DFT results

| Compound | Space group | Case | Functional | Result | measured |
|---|---|---|---|---|---|
| Cs2Ag2IBr3 | Pmma | - | r2SCAN+rVV10 | E$_{form}$ -1.2 eV per atom | - |
| a hole in corundum Al2O3 at strains of +2% and −1% | - | - | PBEsol+U | self-trapping energy E$_{ST}$ 0.607 eV; hopping barrier height 0.511 eV; photoionization energy of the trapped carrier 2.62 eV | - |
| cobalt arsenide(10-10) | P6$_3$/mmc | - | RPBE | OH adsorption energy using the revised PBE functional of Hammer, Hansen and Nørskov 0.53 eV; RPBE ΔE$_{ads}$(*Cl) -0.15 eV; Cl adsorption energy minus OH adsorption energy (RPBE) -0.68 eV | - |
| TlCu$_5$Se$_3$ | P2$_1$/m | - | r2SCAN | average volume per atom 19 Å³ per atom | - |
| UCu$_4$Si$_2$ | Cmmm | - | r2SCAN | E$_{form}$ -0.3 eV per atom | - |
| magnesium hexafluorotitanate | R-3 | - | r2SCAN | calculated minimum direct band gap 5.35 eV | - |
| HfIrPt(0 0 1) | Pnma | - | r2SCAN | E$_{vac}$ − E$_F$ 3.8 eV | - |
| SrBe3O4 | P-62c | - | DD-r2SCANH with spin-orbit coupling | calculated bandgap 7.4 eV | - |
| Y$_4$GaS$_3$ | I4/mmm | - | r2SCAN | crystal density 4.84 g/cm^3; energy relative to the most stable decomposition products -9 meV per atom; cohesive energy per atom 5.45 eV per atom; total DOS at the Fermi energy 0.23 per eV per atom | - |
| Zn$_2$PN$_3$ | Cmc2$_1$ | - | r2SCAN | average volume per atom 10 Å³ per atom | - |
| Th$_2$N$_2$Te | P-3m1 | - | r2SCAN+rVV10 | crystal density 9.45 g/cm^3; energy relative to the most stable decomposition products 83 meV per atom; cohesive energy per atom 6.99 eV per atom | Th2N2Te (U2N2Sb type, I4/mmm): density 9.44 g/cm³ (X-ray density, X-ray diffraction) |
| Zn-[Ga]FER (0 Ge) | - | - | PBE-D3 | host–guest binding energy for CO 62.1 kJ mol⁻¹; host–guest binding energy for CO$_2$ 56.0 kJ mol⁻¹; ρ$_{calc}$ 2.04 g/cm^3; diameter of the largest free sphere (D$_f$) 3.4 angstrom | - |
| Cs3I2 | R-3m | - | vdW-DF3-opt2 | E$_{form}$ -1.2 eV per atom | - |
| LaScS$_3$ | Pnma | - | r2SCAN | total magnetic moment per atom 0.0 Bohr magnetons per atom | - |
| Sc$_2$O$_2$Te | P-3m1 | - | r2SCAN | crystal density 5.22 g/cm^3; energy relative to the most stable decomposition products 111 meV per atom; cohesive energy per atom 6.14 eV per atom; total DOS at the Fermi energy 0.05 per eV per atom | - |
| Ag$_3$RhBr$_6$ | P2$_1$/c | - | r2SCAN | crystal density 6.09 g/cm^3; energy relative to the most stable decomposition products 39 meV per atom; cohesive energy per atom 2.67 eV per atom | - |
| PbMg2I6 | P-31m | - | r2SCAN+rVV10 | crystal density 5.01 g/cm^3; energy relative to the most stable decomposition products 15 meV per atom; cohesive energy per atom 2.76 eV per atom | - |
| RuB$_4$S$_4$(1 1 -1) | P1 | - | r2SCAN | surface energy γ 0.6 J m-2 | - |
| Ga$_2$AsSb at a strain of −2% | - | - | golden rule with model ε(q) on k·p from HSE with spin-orbit coupling, exact exchange interpolated by composition | log10 of the direct electron Auger coefficient C$_n$ -32.38 cm⁶/s | - |
| Hf$_4$Ge$_5$Te$_3$ | C2/m | - | r2SCAN | crystal density 9.74 g/cm^3; energy relative to the most stable decomposition products 56 meV per atom; cohesive energy per atom 4.94 eV per atom; total DOS at the Fermi energy 0.21 per eV per atom | - |
| K$_2$BaTe$_2$ | P-3m1 | - | r2SCAN+rVV10 | total magnetic moment per atom 0.0 Bohr magnetons per atom | - |
| MoC on 2.8 nm HfO2 and 0.4 nm SiO2, oxygen plane with 1 N, contact plane with 2 Pt | - | - | LDA | V$_T$ 0.404 V; log10 gate leakage -7.30 A/cm²; channel charge Q$_{ch}$/q 4.70 10¹²/cm²; effective work function 4.61 eV; ideal work of separation 3.76 J m-2 | - |
| Sc2ZrAl | I4/mmm | - | PBE | average volume per atom 21 Å³ per atom | - |
| AlTeI | R-3m | - | r2SCAN+rVV10 | total magnetic moment per atom 0.0 Bohr magnetons per atom | - |
| cobalt dioxide | I4/m | ISPIN = 1 | PBE | E$_{form}$ -0.9 eV per atom | - |
| Ba2Sc3Rh9 | Immm | - | r2SCAN | calculated bandgap 0.0 eV | - |
| Si: silicon with 1 C and 3 O added, and 1 Si removed, structure 8d5508 | - | - | PBEsol | E − E$_{initial}$ -1.04 eV | - |
| scheelite-type PbThV$_2$O$_8$ | I-4 | - | r2SCAN | average volume per atom 13 Å³ per atom | - |
| gadolinium oxychloride | R-3m | - | r2SCAN+rVV10 | average volume per atom 20 Å³ per atom | - |
| CuInSnS$_4$ thiospinel | Imma | - | the study of doping limits (r2SCAN+rVV10, against HSE06's band edges) | Fermi-level limit for hole doping, measured upward from the top of the valence band 0.63 eV; n-type doping limit below the conduction band minimum -0.23 eV | - |
| U$_2$Co$_2$Ga$_{10}$H | Cm | ISPIN = 1 | r2SCAN | calculated bandgap 0.0 eV | - |
| sodium pentafluorotellurate(IV) | Cm | - | r2SCAN | crystal density 3.81 g/cm^3; cohesive energy per atom 3.61 eV per atom | - |